DFT results

HfSn$_{2}$SiO$_{8}$ (P2)
functional: DFT (r2SCAN)
ΔE$_{f}$: -2.49 eV per atom

VW$_{3}$GeSi$_{7}$ (Cm)
functional: LAK
remark: doubtful: it includes the strain energy of another functional's geometry
ΔE$_{f}$: -0.19 eV per atom

Al$_{3}$PAs$_{2}$ (Cm)
functional: PET-OMAD-S (machine-learned potential)
ΔE$_{f}$: -0.47 eV per atom

TaAlO$_{4}$ (Cmc2$_{1}$)
functional: DFT (PBE)
remark: doubtful: it includes the strain energy of another functional's geometry
ΔE$_{f}$: -2.66 eV per atom

Tl2Ga2S3Se (P3m1)
functional: revTPSS
remark: doubtful: it includes the strain energy of another functional's geometry
ΔE$_{f}$: -0.30 eV per atom

ordered AlP$_{0.5}$As$_{0.5}$ (P3m1)
functional: DFT (PBEsol)
ΔE$_{f}$: -0.49 eV per atom

AuNiMn$_{2}$ (P4/mmm)
functional: vdW-DF2
remark: doubtful: it includes the strain energy of another functional's geometry
ΔE$_{f}$: -0.06 eV per atom

Sc3GaO6 (R3)
functional: MACE-MPA-0 (machine-learned potential)
ΔE$_{f}$: -3.23 eV per atom

SnCr$_{2}$Ba$_{3}$O$_{9}$ (P6$_{3}$mc)
functional: PBE+U
ΔE$_{f}$: -2.55 eV per atom

BaBeS4 (P21/c)
functional: DFT (r2SCAN)
remark: doubtful: it includes the strain energy of another functional's geometry
ΔE$_{f}$: -0.89 eV per atom

cubic perovskite AlYO$_{3}$
functional: optB88-vdW
ΔE$_{f}$: -3.60 eV per atom
expt.: AlYO3 (perovskite, Pnma): formation enthalpy -1813.4 kJ/mol (298 K)

SrCaPI (Pmm2)
functional: PET-OMAD-S (machine-learned potential)
ΔE$_{f}$: -1.15 eV per atom

VZrHf$_{2}$O$_{8}$ (Cmmm)
functional: DFT (r2SCAN)
ΔE$_{f}$: -3.50 eV per atom

In$_{4}$Pd$_{3}$Au (P3m1)
functional: DFT (PBEsol)
ΔE$_{f}$: -0.18 eV per atom

PbMn$_{6}$Ge (P-6m2)
functional: DFT (PBEsol)
ΔE$_{f}$: 0.23 eV per atom

Bi$_{2}$SbSe$_{3}$ (P3m1)
functional: DFT (PBE)
remark: doubtful: it includes the strain energy of another functional's geometry
ΔE$_{f}$: -0.27 eV per atom

TlLiCl$_{3}$ (Fm-3m)
functional: DFT (PBE)
remark: doubtful: it includes the strain energy of another functional's geometry
ΔE$_{f}$: -0.91 eV per atom

InGaPBi (Pmm2)
functional: PET-OMat-S (machine-learned potential)
ΔE$_{f}$: -0.05 eV per atom

Mo2Se3Te (Imm2)
functional: PET-MAD-S 1.6+D3(BJ) (machine-learned potential)
ΔE$_{f}$: -0.63 eV per atom

La$_{5}$Ge$_{3}$ (P6$_{3}$/mcm)
functional: r²SCAN+D3(BJ)
remark: doubtful: it includes the strain energy of another functional's geometry
ΔE$_{f}$: -0.82 eV per atom

ordered Ba$_{0.5}$Sr$_{0.5}$Hf$_{0.5}$Zr$_{0.5}$O$_{3}$ (Pmmm)
functional: DFT (PBEsol)
ΔE$_{f}$: -3.37 eV per atom

Ir$_{3}$Nb (Pm-3m)
functional: SevenNet-l3i5 (machine-learned potential)
ΔE$_{f}$: -0.58 eV per atom

VInZn$_{2}$As$_{4}$ (I-4)
functional: PET-OMAD-S (machine-learned potential)
ΔE$_{f}$: -0.02 eV per atom

CuKO (I4/mmm)
functional: PBE+D3(BJ)
remark: doubtful: it includes the strain energy of another functional's geometry
ΔE$_{f}$: -0.96 eV per atom

SnHfO$_{4}$ (Cmmm)
functional: DFT (PBEsol)
remark: doubtful: it includes the strain energy of another functional's geometry
ΔE$_{f}$: -2.69 eV per atom

Ti$_{2}$LuNaO$_{6}$ (Amm2)
functional: DFT (PBEsol)
remark: doubtful: it includes the strain energy of another functional's geometry
ΔE$_{f}$: -3.02 eV per atom

CuAl$_{2}$ (P4/mmm)
functional: DFT (PBEsol)
ΔE$_{f}$: -0.03 eV per atom
expt.: CuAl2 (θ, I4/mcm): formation enthalpy -40.2 kJ/mol

Ag$_{2}$AuSb (P3m1)
functional: RPBE
ΔE$_{f}$: 0.11 eV per atom

Mg$_{2}$SiO$_{4}$ (P-3m1)
functional: DFT (PBE)
ΔE$_{f}$: -2.50 eV per atom
expt.: Mg2SiO4 (forsterite, Pnma): formation enthalpy -2176.9 kJ/mol, or -3.2232 eV/atom (298 K)

VGdNaO$_{4}$ (Pbcm)
functional: PBE+U
ΔE$_{f}$: -2.92 eV per atom

GaB$_{3}$N$_{2}$P$_{2}$ (Cm)
functional: rev-vdW-DF2
ΔE$_{f}$: -0.34 eV per atom

Tl2SnGeCl6 (Pm)
functional: SevenNet-0 (machine-learned potential)
ΔE$_{f}$: -1.06 eV per atom